Task: estimate the r2SCAN ΔSCF on r2SCAN+rVV10 geometries result for a C atom (bonded to 3 H and C; one of 3 alike) of intact adsorbed AlEt3 on bare Mo(110) (coverage 0.89 per nm²) (remark: its lab check passed, but had no case like this; at best metastable, as a reacted form is lower).
Answer: E_B(C 1s) (E_F = 0, calibrated to one experimental line) 284.61 eV

Q: What does r2SCAN+rVV10 give for the reaction O-H* + Hf(OtBu)4 → O-Hf(OtBu)3* + tBuOH (first ligand exchange) on hydroxylated monoclinic HfO₂(1̄11) with 2.3 terminal and 2.3 bridging OH/nm² (slab model with a 1.31 nm² lateral cell)?
A: The zero-point energy correction to the adsorption energy before reaction is -0.02 eV and the zero-point energy correction to the reaction energy from the separated reactants to the separated products is 0.00 eV.

Q: What does DFT (r2SCAN) give for the C self-interstitial in 4H-SiC (4H polytype, charge 0, Cs symmetry, local vibrational mode: the 4th highest of 4, in a phonon gap) (remark: the ground state's spin is unsure)?
A: The fractional contribution of the defect's carbon atom to the kinetic energy of the mode is 0.17, the modal kinetic energy fraction (one C at 1.36 Å from the defect C) is 0.15, the greater of the fractional contributions to the mode kinetic energy from the 2 Si neighbours 1.77 Å away from the C of the defect is 0.13, the mode KE fraction on one Si at 1.77 Å from defect C (lower of 2 values) is 0.13, the fraction of the mode's kinetic energy on a nearby Si atom (larger contribution of 2 such atoms) is 0.10 and the squared amplitude of the normalized mass-weighted eigenvector on a nearby Si atom (smaller value of 2 such atoms) is 0.09.

Q: What does r2SCAN+rVV10 give for ZnO (wurtzite, P6_3mc) ((0001) film biaxially strained by +2%, P reversal in 48 f.u., lowest path found, path unconstrained) (remark: not checked against measurements)?
A: The polarisation switching barrier is 57.9 meV per formula unit.

Q: What does hybrid DFT (HSE06) give for Auᵢ diffusion in diamond cubic Si (space group Fd3̄m) (path: the lowest for long-range travel, charge +1) (remark: the same calculation in r2SCAN missed its lab check)?
A: The activation volume for migration (positive when the barrier increases with pressure) is -3.5 Å3, the strain derivative of the migration barrier for biaxial strain in the (001) plane (tensile positive) is 27 meV/%, the lower limit over orientations of the slope of hopping barrier versus tensile strain, uniaxial loading along [110] is 8 meV/% and the max. dE_m/dε over orientations (uniaxial stress ∥ [110], tensile ε > 0) is 17 meV/%.

Task: estimate the ωB97M-V//ωB97X-D3(BJ) result for the gas-phase dissociation Mo(CO)3(CNMe)⁻ → Mo(CO)2(CNMe)⁻ + CO (CNMe: methyl isocyanide) (remark: not checked against measurements).
Answer: E_diss at 0 K 2.00 eV

Task: estimate the RPBE on r2SCAN+rVV10 geometries result for Ga adatom on a free-standing 1H-MoSe₂ monolayer containing a single top-layer Se vacancy (remark: not checked against measurements; assumes that the spin changes freely).
Answer: penetration barrier from above, relative to the landing site 3.70 eV and activation energy for passing through the sheet from below, starting from the landing site 3.31 eV

Task: estimate the r2SCAN with HSE06 band edges result for a C interstitial defect in fluorite CaF₂ (Δμ_i = 0 for all elements, relative to the elemental phases) (remark: a lower state may be missing; not checked against measurements).
Answer: defect formation enthalpy with the Fermi energy at midgap 7.71 eV and q minimizing the formation energy E_f(q) at E_F = E_g/2 above the VBM 0.00 e

Task: estimate the ωB97M-V//ωB97X-D3(BJ) result for the gas-phase dissociation ZrCl3(NHtBu)⁻ → ZrCl3⁻ + NHtBu (remark: not checked against measurements; a ground state's spin is unsure).
Answer: E_diss at 0 K 3.81 eV

Task: estimate the r2SCAN on PBEsol geometries result for anti-site disordering in orthorhombic ZrAl (space group Cmcm) (long-range atomic order 0.75, ordered limit 1, random limit 0) (remark: a cell changed shape, which a film might not allow).
Answer: estimated relative weight of Zr states in the Fermi-level PDOS 93 % and estimated relative weight of Al states in the Fermi-level PDOS 7 %

Q: What does r2SCAN+rVV10 give for fluorinated monoclinic ZrO₂(001) with 7.5 bridging fluorine atoms per nm², after adsorbing 1.9 HF molecules per nm² (periodic surface cell, 1.07 nm² in area)?
A: The mean atoms-in-molecules (AIM) charge by Bader partitioning for added H with O coordination number 1 is 0.66 e and the d(H-O), mean for added H bonded to 1 O is 0.973 angstrom.

Q: What does hybrid DFT (HSE06) give for Cd-site Sb in cubic CdS (space group F4̄3m) (remark: a charge may not be stable)?
A: The (2+/3+) CTL above the VBM is 0.36 eV, the (2+/3+) CTL below the CBM is 1.74 eV, the (+/2+) CTL above the VBM is 0.50 eV and the (+/2+) CTL below the CBM is 1.61 eV.

Q: What does rev-vdW-DF2//r2SCAN+rVV10 give for a full inhibitor layer of pivalic acid (bound by tBuCOOH → C5H9O2* + ½ H2) on bare Cu(111) (1.48 nm² cell, 3.4 molecules per nm²) (remark: r2SCAN+rVV10 missed its lab check on layers' densities and losses)?
A: The mean reaction energy, ΔE_rxn, per molecule is -0.67 eV and the reaction energy of putting back the most weakly held molecule is -0.54 eV.

Task: estimate the r2SCAN+rVV10 result for wurtzite Al0.75Sc0.25N with Y on 16.7% of the cation sites ((0001) film at +2% biaxial strain, one quasi-random Al28Sc12Y8N48 cell) (remark: the same calculation in HSE06 missed its lab check).
Answer: calculated band gap E_g (counting any defect levels) 3.07 eV

Task: estimate the r2SCAN with semicore states result for an O atom (bonded to 3 In at 2.04 to 2.15 Å) in a-InGaZnO (In:Ga:Zn = 10:1:1) (undefected host, quenched structure no. 2) (remark: such values missed their lab check; a learned potential made the glass).
Answer: oxygen-17 quadrupolar coupling C_Q 3.70 MHz

Q: What does RPBE + defect scattering theory give for interstitial Cl in NiSi (space group Pnma) (remark: not checked against measurements; a host atom left its site as it relaxed; another form has nearly the same energy)?
A: The Δρ_0,avg/c in the dilute limit is 33.5 μΩ cm per at.%.

Task: estimate the r2SCAN+rVV10 result for wurtzite AlN with 8.33% Sr and 8.33% Sn on the cation sublattice (zero stress, one Al₄₀Sr₄Sn₄N₄₈ special quasirandom structure (SQS)).
Answer: mean Bader net atomic charge on aluminum 2.49 e, mean Bader net atomic charge on strontium 1.41 e, mean Bader net atomic charge on tin 2.04 e and mean Bader net atomic charge on nitrogen -2.36 e

Task: estimate the DFT (LDA) result for a superlattice built from repeated rutile TiO₂/GeO₂ (110) bilayers (3 and 1 cation planes in turn, stress-free, space group Pmmm, the ideal rutile cell's axes a ≤ b) (remark: the same calculation in PBEsol on the r2SCAN+rVV10 structure missed its lab check).
Answer: clamped-ion permittivity ε_∞,a 6.50, ε^∞_bb 6.50 and cc component of the high-frequency dielectric tensor ε_∞ 7.82

Task: estimate the DFT (r2SCAN) result for one additional O atom incorporated in an amorphous Ru₅₀Ta₅₀ matrix (in one cell, at the most stable site, with nearby atoms Ta 2.10, Ta 2.11, Ta 2.11, Ta 2.12, Ru 2.39 Å away) (remark: a learned potential made the glass).
Answer: AIM charge of O -1.31 e, estimated partial volume per O atom 6.4 Å3 and max. host atom displacement (Ta moves most) 0.52 angstrom

Q: What does PBEsol + dilute-defect thermodynamics with r2SCAN vibrations give for the Ti self-interstitial in orthorhombic Al₂Ti (space group Cmmm) (in an interstitial void, not split, lowest-energy such configuration found, a axis shorter than b) (remark: not checked against measurements)?
A: The base-10 logarithm of the equilibrium number of defects per lattice site at 400 °C in the stoichiometric compound is -29.7, the log10 of the equilibrium defect concentration per lattice site at 400 °C with 0.2 at.% excess Al is -33.3 and the log10 of the equilibrium defect concentration per lattice site at 400 °C with 0.2 at.% excess Ti is -26.1.

Task: estimate the transition-state theory on r2SCAN+rVV10 result for the reaction In-O + H2O → In-OH + H-O of one molecule with one In-O bond in amorphous InGaZnO4 (at one 2.12 Å bond picked for a low transition state, with the attacked In bonded to 6 O, and the leaving O to 1 Zn and 2 In at angles of 116° and 138° to the bond) (remark: not checked against measurements; a learned potential made the glass; other bonds change too; the search is unsure in glasses with a metal; includes the molecule's move from another atom, where it may react more easily; the attacked bond doesn't fully break; no tunnelling or back reaction).
Answer: log10 of the rate constant in s⁻¹ from the pre-reaction complex at 400 °C 12.6 and log10 of the rate constant in s⁻¹ from the pre-reaction complex at 900 °C 12.8

Task: estimate the DFT (r2SCAN) result for the Σ17 (410)[001] symmetric tilt grain boundary in bcc Nb (remark: this method missed its lab check; may depend on the cell's size).
Answer: grain boundary energy (γ_gb) 1.182 J/m^2 and excess volume per unit area 0.13 angstrom

Q: What does harmonic transition-state theory on r2SCAN+rVV10//rev-vdW-DF2 give for the reaction AlH3(N(CH3)3)* → AlH3* + N(CH3)3* on Al/Sc-terminated Al3Sc(111) precovered with 10.3 Sc per nm² (slab area 1.16 × 10⁻¹⁴ cm² per cell) (remark: the same calculation in rev-vdW-DF2 missed its lab check on clean surfaces' barriers; may include the slab's own magnetism; it may split as it lands; may be too fast, as any rise to the separated fragments isn't counted; further bonds break past the saddle)?
A: The log₁₀ of the forward rate constant k_f (s⁻¹) at 200 °C is 8.2, the log₁₀ of the forward rate constant k_f (s⁻¹) at 300 °C is 9.2 and the log₁₀ of the forward rate constant k_f (s⁻¹) at 400 °C is 10.0.

Task: estimate the ωB97M-V//ωB97X-D3(BJ) result for the gas-phase dissociation Ru(allyl)I(CO)3 → Ru(allyl)(CO)3 + I (remark: not checked against measurements).
Answer: bond dissociation energy at 0 K 2.40 eV

Q: What does hybrid DFT (HSE06) give for wurtzite AlN with 16.7% Ca and 8.33% Ta on the cation sublattice (zero stress, one Al₃₆Ca₈Ta₄N₄₈ special quasirandom structure (SQS)) (remark: the same calculation in r2SCAN+rVV10 missed its lab check)?
A: The ε_∞,⊥ is 4.61 and the out-of-plane optical dielectric constant (parallel to c) is 4.76.

Q: What does B3LYP-D4/C-PCM with no outer waters give for the neutral complex [Pt(SO₄)(H₂O)₃] in water (square planar, singlet, ligand bound by 1 sulfuryl O; ligand, in any protonation state: sulfate)?
A: The r(O–H) for the most positive H is 0.976 angstrom, the ZPE is 248.2 kJ/mol and the CN of Pt is 4.

Q: What does HSE06 ΔSCF on r2SCAN+rVV10 geometries give for a C atom (bonded to 2 H, C and N; one of 2 alike) of intact adsorbed SiMe3(NEt2) on dried amorphous SiO2, with strained, exposed Si and 1.4 free OH per nm² (coverage 0.69 per nm²) (remark: not checked against measurements; one small patch, and a learned potential made the glass; the surface is metastable, as it has a lower form)?
A: The core-level C 1s binding-energy shift (relative to C bonded to 2 H, N and C in gaseous SiMe3(NEt2)) is 0.70 eV.

Task: estimate the PBEsol + Boltzmann transport with a constant mean free path result for Pt3Sb2 (space group Ibam) (r2SCAN structure, axes c < a < b) (remark: not checked against measurements).
Answer: transverse ordinary magnetoresistance Δρ/ρ_0 (three-axis mean, B × mean free path = 100 T·nm) 2.8 %, transverse ordinary magnetoresistance Δρ/ρ_0 (three-axis mean, B × mean free path = 1000 T·nm) 68 %, orbital magnetoresistance with field parallel to current (average of three axes, B times mean free path = 100 T nm) 1.1 % and orbital magnetoresistance with field parallel to current (average of three axes, B times mean free path = 1000 T nm) 21 %

Task: estimate the RPBE//rev-vdW-DF2 result for H atom transfer from adsorbed SiH₃F to the Si-terminated NiSi₂(111) surface, leaving SiH₂F* (remark: not checked against measurements).
Answer: energy of reaction with all species adsorbed separately -0.59 eV

Q: What does rev-vdW-DF2//r2SCAN+rVV10 give for CH₃ on clean α-Al₂O₃(0001) (intact molecule, surface coverage 0.73 nm^-2) (remark: not checked against measurements)?
A: The adsorption energy (negative if bound) is -0.69 eV.

Task: estimate the r2SCAN ΔSCF on r2SCAN+rVV10 geometries result for a C atom (in C10H9Ru; bonded to 2 C and Ru, and to Ru of the surface) of reacted RuCp2 (split into C10H9Ru (on Ru) and H (on Ru)) on Ru(0001) (clean surface) (adsorbate coverage of 0.99 per nm²) (remark: not checked against measurements; other products may be lower).
Answer: binding-energy shift ΔE_B of the C 1s level from that of C bound to H, 2 C and Ru in gaseous Cp2Ru after addition of the adsorbate-free surface's work function φ -0.84 eV, initial-state part of the C 1s shift (relative to C bonded to H, 2 C and Ru in gaseous RuCp2, after adding the adsorbate-free surface's work function) 1.85 eV and final-state (screening) part of the C 1s shift (relative to C bonded to H, 2 C and Ru in gaseous RuCp2, after adding the adsorbate-free surface's work function) -2.69 eV

Q: What does DFT (r2SCAN) give for an In atom (bonded to 5 O; to 6 O without the defect; 2.30 Å from the defect) at an O vacancy (charge 0; the missing O was bonded to 2 In and 2 Ga; nearest metals Ga at 1.5 Å, In at 1.9 Å, In at 2.3 Å, Ga at 2.5 Å and Ga at 3.4 Å) in non-crystalline In-Ga oxide of metal composition In:Ga = 1:2 (remark: such values missed their lab check, which had only other elements; a learned potential made the glass)?
A: The ¹¹⁵In nuclear quadrupole coupling constant (C_Q) is 280 MHz and the electric-field-gradient (EFG) asymmetry η is 0.71.